DFT results

compound	system	theory	∫(ρ↑ − ρ↓) dV over the atom's Voronoi cell [electrons]
hexagonal lanthana	germanium-oxygen pair (Ge_La–O_i), charge +2, spin 1/2, about C1 symmetry, nucleus: La with 7 O at 2.31 to 2.72 Å, 3.64 Å from the atom with the most spin	DD-PBE0 on HSE06 geometries	0.005